We ran scalar-relativistic r²SCAN on the Se + Re system (two neutral atoms in free space) (for the lowest-energy unrestricted determinant found) and found that its expectation value of S² at a separation of 0.8 Å is 0.76, its expectation value of S² at a separation of 0.9 Å is 0.76, its expectation value of S² at a separation of 1 Å is 0.76, its expectation value of S² at a separation of 1.1 Å is 0.75, its expectation value of S² at a separation of 1.2 Å is 0.75 and its expectation value of S² at a separation of 1.3 Å is 0.75.
We ran scalar-relativistic r²SCAN on the Fe + Ag system (two neutral atoms in free space) (for the lowest-energy unrestricted determinant found) and found that its expectation value of S² at a separation of 2.2 Å is 4.04.
We ran scalar-relativistic r²SCAN on an isolated pair of neutral Na and Sc atoms (lowest electronic state found, spin-unrestricted) and found that its expectation value of S² at a separation of 0.9 Å is 2.13, its expectation value of S² at a separation of 1 Å is 1.00, its expectation value of S² at a separation of 1.1 Å is 1.00, its expectation value of S² at a separation of 1.2 Å is 1.01, its expectation value of S² at a separation of 1.3 Å is 2.08 and its expectation value of S² at a separation of 1.4 Å is 2.07.
We ran scalar-relativistic r²SCAN on the Si + P system (two neutral atoms in free space) (for the lowest-energy unrestricted determinant found) and found that its expectation value of S² at a separation of 1.5 Å is 0.76, its expectation value of S² at a separation of 1.6 Å is 0.76 and its expectation value of S² at a separation of 1.8 Å is 0.76.
When an isolated pair of neutral B and Os atoms (lowest electronic state found, spin-unrestricted) is calculated with scalar-relativistic r²SCAN, the expectation value of S² at a separation of 1.1 Å is 0.78, the expectation value of S² at a separation of 1.2 Å is 0.79, the expectation value of S² at a separation of 1.3 Å is 0.84, the expectation value of S² at a separation of 1.4 Å is 0.98 and the expectation value of S² at a separation of 1.5 Å is 3.79.
When the Ru + Hg system (two neutral atoms in free space) (for the lowest-energy unrestricted determinant found) is calculated with scalar-relativistic r²SCAN, the expectation value of S² at a separation of 1.5 Å is 2.05, the expectation value of S² at a separation of 1.6 Å is 2.05, the expectation value of S² at a separation of 1.8 Å is 2.03, the expectation value of S² at a separation of 2 Å is 2.02, the expectation value of S² at a separation of 2.2 Å is 6.03 and the expectation value of S² at a separation of 2.4 Å is 6.03.
When the Ti + Os system (two neutral atoms in free space) (for the lowest-energy unrestricted determinant found) is calculated with scalar-relativistic r²SCAN, the expectation value of S² at a separation of 0.7 Å is 0.00, the expectation value of S² at a separation of 0.8 Å is 0.00, the expectation value of S² at a separation of 0.9 Å is 0.00, the expectation value of S² at a separation of 1 Å is 0.00, the expectation value of S² at a separation of 1.1 Å is 0.00 and the expectation value of S² at a separation of 1.2 Å is 0.00.
When the Be + I system (two neutral atoms in free space) (for the lowest-energy unrestricted determinant found) is calculated with scalar-relativistic r²SCAN, the expectation value of S² at a separation of 0.45 Å is 0.75, the expectation value of S² at a separation of 0.5 Å is 0.75, the expectation value of S² at a separation of 0.6 Å is 0.75, the expectation value of S² at a separation of 0.7 Å is 0.75, the expectation value of S² at a separation of 0.8 Å is 0.75 and the expectation value of S² at a separation of 0.9 Å is 0.76.
We ran scalar-relativistic r²SCAN on the Sc + Ba system (two neutral atoms in free space) (for the lowest-energy unrestricted determinant found) and found that its expectation value of S² at a separation of 0.25 Å is 0.76, its expectation value of S² at a separation of 0.3 Å is 0.90, its expectation value of S² at a separation of 0.35 Å is 3.76, its expectation value of S² at a separation of 0.4 Å is 1.76, its expectation value of S² at a separation of 0.45 Å is 3.76 and its expectation value of S² at a separation of 0.5 Å is 3.75.
We ran scalar-relativistic r²SCAN on the Cd + Cs system (two neutral atoms in free space) (for the lowest-energy unrestricted determinant found) and found that its expectation value of S² at a separation of 2.4 Å is 0.76, its expectation value of S² at a separation of 2.6 Å is 0.76, its expectation value of S² at a separation of 2.8 Å is 0.76, its expectation value of S² at a separation of 3 Å is 0.75, its expectation value of S² at a separation of 3.25 Å is 0.75 and its expectation value of S² at a separation of 3.5 Å is 0.75.
When an isolated pair of neutral He and Te atoms (lowest electronic state found, spin-unrestricted) is calculated with scalar-relativistic r²SCAN, the expectation value of S² at a separation of 1.4 Å is 0.00, the expectation value of S² at a separation of 1.5 Å is 0.00, the expectation value of S² at a separation of 1.6 Å is 0.00, the expectation value of S² at a separation of 1.8 Å is 0.00, the expectation value of S² at a separation of 2 Å is 2.01 and the expectation value of S² at a separation of 2.2 Å is 2.01.
When the P + Sb system (two neutral atoms in free space) (for the lowest-energy unrestricted determinant found) is calculated with scalar-relativistic r²SCAN, the expectation value of S² at a separation of 2.2 Å is 0.00.
We ran scalar-relativistic r²SCAN on the S + Mo system (two neutral atoms in free space) (for the lowest-energy unrestricted determinant found) and found that its expectation value of S² at a separation of 1.8 Å is 6.03 and its expectation value of S² at a separation of 2 Å is 6.08.
When a system of two uncharged Zn atoms in free space (for the lowest-energy unrestricted determinant found) is calculated with scalar-relativistic r²SCAN, the expectation value of S² at a separation of 2 Å is 0.00, the expectation value of S² at a separation of 2.2 Å is 0.00, the expectation value of S² at a separation of 2.4 Å is 0.00, the expectation value of S² at a separation of 2.6 Å is 0.00 and the expectation value of S² at a separation of 2.8 Å is 0.00.
When the H + Ni system (two neutral atoms in free space) (for the lowest-energy unrestricted determinant found) is calculated with scalar-relativistic r²SCAN, the expectation value of S² at a separation of 0.25 Å is 0.75, the expectation value of S² at a separation of 0.3 Å is 0.75, the expectation value of S² at a separation of 0.35 Å is 0.75, the expectation value of S² at a separation of 0.4 Å is 0.75, the expectation value of S² at a separation of 0.45 Å is 0.75 and the expectation value of S² at a separation of 0.5 Å is 0.75.
When the Na + Ru system (two neutral atoms in free space) (for the lowest-energy unrestricted determinant found) is calculated with scalar-relativistic r²SCAN, the expectation value of S² at a separation of 0.2 Å is 1.16, the expectation value of S² at a separation of 0.25 Å is 0.76, the expectation value of S² at a separation of 0.3 Å is 0.76, the expectation value of S² at a separation of 0.35 Å is 0.76, the expectation value of S² at a separation of 0.4 Å is 0.76 and the expectation value of S² at a separation of 0.45 Å is 0.75.
We ran scalar-relativistic r²SCAN on the N + Pt system (two neutral atoms in free space) (for the lowest-energy unrestricted determinant found) and found that its expectation value of S² at a separation of 1.1 Å is 0.75, its expectation value of S² at a separation of 1.2 Å is 0.75, its expectation value of S² at a separation of 1.3 Å is 0.76, its expectation value of S² at a separation of 1.4 Å is 0.76 and its expectation value of S² at a separation of 1.5 Å is 0.76.
We ran scalar-relativistic r²SCAN on the Sn + La system (two neutral atoms in free space) (for the lowest-energy unrestricted determinant found) and found that its expectation value of S² at a separation of 1.4 Å is 0.76, its expectation value of S² at a separation of 1.5 Å is 0.76, its expectation value of S² at a separation of 1.6 Å is 0.76, its expectation value of S² at a separation of 1.8 Å is 0.76, its expectation value of S² at a separation of 2 Å is 0.76 and its expectation value of S² at a separation of 2.2 Å is 0.76.
We ran scalar-relativistic r²SCAN on the Ag + Re system (two neutral atoms in free space) (for the lowest-energy unrestricted determinant found) and found that its expectation value of S² at a separation of 1.5 Å is 6.01, its expectation value of S² at a separation of 1.6 Å is 6.02, its expectation value of S² at a separation of 1.8 Å is 12.03, its expectation value of S² at a separation of 2 Å is 12.04, its expectation value of S² at a separation of 2.2 Å is 12.03 and its expectation value of S² at a separation of 2.4 Å is 12.03.
When a system of two uncharged Xe atoms in free space (for the lowest-energy unrestricted determinant found) is calculated with scalar-relativistic r²SCAN, the expectation value of S² at a separation of 3.75 Å is 0.00 and the expectation value of S² at a separation of 4 Å is 0.00.
When the Ar + Sc system (two neutral atoms in free space) (for the lowest-energy unrestricted determinant found) is calculated with scalar-relativistic r²SCAN, the expectation value of S² at a separation of 0.5 Å is 3.76, the expectation value of S² at a separation of 0.6 Å is 3.76, the expectation value of S² at a separation of 0.7 Å is 3.75, the expectation value of S² at a separation of 0.8 Å is 8.75, the expectation value of S² at a separation of 0.9 Å is 8.75 and the expectation value of S² at a separation of 1 Å is 8.75.
We ran scalar-relativistic r²SCAN on the Ar + Ba system (two neutral atoms in free space) (for the lowest-energy unrestricted determinant found) and found that its expectation value of S² at a separation of 3.25 Å is 0.00, its expectation value of S² at a separation of 3.5 Å is 0.00, its expectation value of S² at a separation of 3.75 Å is 0.00 and its expectation value of S² at a separation of 4 Å is 0.16.
We ran scalar-relativistic r²SCAN on the Sc + Sr system (two neutral atoms in free space) (for the lowest-energy unrestricted determinant found) and found that its expectation value of S² at a separation of 0.6 Å is 3.75, its expectation value of S² at a separation of 0.7 Å is 3.76, its expectation value of S² at a separation of 0.8 Å is 3.76, its expectation value of S² at a separation of 0.9 Å is 3.76, its expectation value of S² at a separation of 1 Å is 3.77 and its expectation value of S² at a separation of 1.1 Å is 8.76.
When the B + I system (two neutral atoms in free space) (for the lowest-energy unrestricted determinant found) is calculated with scalar-relativistic r²SCAN, the expectation value of S² at a separation of 0.2 Å is 2.01, the expectation value of S² at a separation of 0.25 Å is 2.01, the expectation value of S² at a separation of 0.3 Å is 2.01, the expectation value of S² at a separation of 0.35 Å is 2.01, the expectation value of S² at a separation of 0.4 Å is 2.00 and the expectation value of S² at a separation of 0.45 Å is 2.00.
When the Cl + Tl system (two neutral atoms in free space) (for the lowest-energy unrestricted determinant found) is calculated with scalar-relativistic r²SCAN, the expectation value of S² at a separation of 0.3 Å is 2.01, the expectation value of S² at a separation of 0.35 Å is 2.00, the expectation value of S² at a separation of 0.4 Å is 2.01, the expectation value of S² at a separation of 0.45 Å is 2.03, the expectation value of S² at a separation of 0.5 Å is 2.01 and the expectation value of S² at a separation of 0.6 Å is 2.00.
When the Sr + Ir system (two neutral atoms in free space) (for the lowest-energy unrestricted determinant found) is calculated with scalar-relativistic r²SCAN, the expectation value of S² at a separation of 1.4 Å is 0.76, the expectation value of S² at a separation of 1.5 Å is 0.76, the expectation value of S² at a separation of 1.6 Å is 0.76, the expectation value of S² at a separation of 1.8 Å is 0.76, the expectation value of S² at a separation of 2 Å is 0.76 and the expectation value of S² at a separation of 2.2 Å is 0.77.
When the Se + Te system (two neutral atoms in free space) (for the lowest-energy unrestricted determinant found) is calculated with scalar-relativistic r²SCAN, the expectation value of S² at a separation of 2.2 Å is 2.01.
When the Mn + Mo system (two neutral atoms in free space) (for the lowest-energy unrestricted determinant found) is calculated with scalar-relativistic r²SCAN, the expectation value of S² at a separation of 0.25 Å is 0.75, the expectation value of S² at a separation of 0.3 Å is 0.76, the expectation value of S² at a separation of 0.35 Å is 0.76, the expectation value of S² at a separation of 0.4 Å is 0.76, the expectation value of S² at a separation of 0.45 Å is 0.77 and the expectation value of S² at a separation of 0.5 Å is 0.79.
When the Rb + Pt system (two neutral atoms in free space) (for the lowest-energy unrestricted determinant found) is calculated with scalar-relativistic r²SCAN, the expectation value of S² at a separation of 0.8 Å is 0.75, the expectation value of S² at a separation of 0.9 Å is 0.75, the expectation value of S² at a separation of 1 Å is 0.75, the expectation value of S² at a separation of 1.1 Å is 0.75, the expectation value of S² at a separation of 1.2 Å is 0.75 and the expectation value of S² at a separation of 1.3 Å is 0.75.
When the Zr + Pd system (two neutral atoms in free space) (for the lowest-energy unrestricted determinant found) is calculated with scalar-relativistic r²SCAN, the expectation value of S² at a separation of 2.2 Å is 2.01.
We ran scalar-relativistic r²SCAN on the S + Ni system (two neutral atoms in free space) (for the lowest-energy unrestricted determinant found) and found that its expectation value of S² at a separation of 0.2 Å is 0.60, its expectation value of S² at a separation of 0.25 Å is 0.00, its expectation value of S² at a separation of 0.3 Å is 6.01, its expectation value of S² at a separation of 0.35 Å is 0.00, its expectation value of S² at a separation of 0.4 Å is 0.00 and its expectation value of S² at a separation of 0.45 Å is 0.00.
We ran scalar-relativistic r²SCAN on the F + Kr system (two neutral atoms in free space) (for the lowest-energy unrestricted determinant found) and found that its expectation value of S² at a separation of 1 Å is 0.75, its expectation value of S² at a separation of 1.1 Å is 0.75, its expectation value of S² at a separation of 1.2 Å is 0.75, its expectation value of S² at a separation of 1.3 Å is 0.75, its expectation value of S² at a separation of 1.4 Å is 0.75 and its expectation value of S² at a separation of 1.5 Å is 0.75.